[r2SCAN+rVV10] BaIn2Te4 [#66]: electron mass in the lightest direction = 0.32 mₑ, electron mass in the heaviest direction = 1.34 mₑ, electrons' distance to the next band at their edge = 0.83 eV, electrons' least distance to the next band, among the states near their edge = 0.30 eV, distance from the electrons' edge to the other spin's = 0.00 eV, hole mass in the lightest direction = 0.22 mₑ
[HSE06] Ba2CdTi2O7 [#113]: magnetic moment = 0.00 μB/atom
[HSE06] BaGeSiO5 [#33], carriers: electrons: least vertical distance from the electrons' band to the next, near its edge, in HSE06, up to 5 eV = 0.70 eV
[r2SCAN] MoIrSi [#62]: shear modulus = 136 GPa, Young's modulus = 350 GPa
[r2SCAN] Zn2Sn3Ta2O13 [#2], (1 0 0)-oriented surface: ionization potential = 3.99 eV
[r2SCAN+rVV10] BeWO4 [#82]: volume = 17.9 Å³/atom
[r2SCAN] CaScGe [#129]: magnetic moment = 0.33 μB/atom
[r2SCAN] Li3Ta8Os3Ir5Sn5Ge3 [#25], (0 1 3)-oriented surface (remark: may be polar): surface energy = 2.17 J/m2
[r2SCAN] MgTi3C2N2 [#166]: shear modulus = 181 GPa, Young's modulus = 433 GPa
[r2SCAN] Mg6GeSe8 [#225]: formation energy = -1.19 eV/atom
[r2SCAN+U] Ti2WO7 [#12]: formation energy = -2.78 eV/atom
[r2SCAN] Hf4TlGaPbN2 [P3m1]: magnetic moment = 0.00 μB/atom
[a learned potential (on structures that it relaxed and DFT didn't)] Gd12Al16Si3O48 [R3], ion: Cu, by: interstitial, directions: 1: migration barrier for interstitial Cu along the easiest path, by a learned potential = 4.44 eV
[PBEsol] LuAl26B54 [#166]: magnetic moment = 0.00 μB/atom
[HSEsol] La12Mo11ReON35 [#1]: volume = 15.8 Å³/atom
[r2SCAN] Lu3Au3Sb4 [P63mc]: volume = 26.6 Å³/atom
[r2SCAN] Er2OsPd [#225] (remark: 4f levels left out): calculated band gap = 0.00 eV
[r2SCAN+rVV10] KGa3Cl8 [P2/c]: shear modulus = 7 GPa, Young's modulus = 18 GPa
[r2SCAN] KZr2O2N [#194], spin polarisation off: volume = 13.8 Å³/atom
[HSEsol] Mg14Cd6Zn14SnSe35 [#8]: calculated band gap with spin-orbit coupling = 1.40 eV, density = 4.58 g/cm³, energy above competing phases = 40 meV/atom
[r2SCAN] NiCu17P9 [#119], (1 0 0)-oriented surface, spin polarisation off: surface energy = 1.02 J/m2
[HSE06+D3] Cs4Zn3As2S2 [Pccm]: calculated band gap = 0.20 eV
[r2SCAN+U] Ca2HfTiO6 [P21/c]: formation energy = -3.59 eV/atom
[r2SCAN] Zr2Se3S3 [#6]: shear modulus = 18 GPa, Young's modulus = 46 GPa